First-principles data

formula & symmetry & method & result \\
\hline
Ag$_2$ZrF$_6$ & P2$_1$/c, monoclinic & r2SCAN shifted to the HSE06 gap & refractive index n along [010] at λ = 589 nm 1.55; index of refraction at 589 nm for light polarized 4° from the c-axis 1.55; refractive index at 589 nm nearly normal to the bc plane 1.56 \\
Tl$_2$CuBr$_4$ & P4/mmm, tetragonal & r2SCAN+rVV10 & magnitude of the spin contribution to the copper magnetic moment in the presence of SOC 0.46 Bohr magnetons \\
Sc$_5$TiAu$_6$ & Immm, orthorhombic & r²SCAN & saturation magnetic polarisation J$_s$ 0.12 T; degree of spin polarisation at the Fermi energy 17 % \\
ScGa$_2$ & Imma, orthorhombic & r²SCAN & dip position in the reflection spectrum 670 nm; reflectance R(λ$_{dip}$) 48 % \\